gaseous acac⁺ (singlet, rearranged, cation of: the neutral radical of the acetylacetonato ligand) was studied in ωB97X-D3(BJ), where its lowest O Hirshfeld atomic charge equals -0.19 e and its most positive O net atomic charge by Hirshfeld partitioning equals 0.03 e.